Calculated properties

Within PBE, TiSiO4 (space group P2_1) (in the GeSiO4 lattice) is found to have a hole mass (harmonic mean over directions) of 2.442 m_e.
Within PBEsol, NaCrO2 (sodium chromium oxide) (space group C2/m) (-4.5% biaxial strain parallel to (001)) is found to have a magnetic moment of 0.00 μB/atom.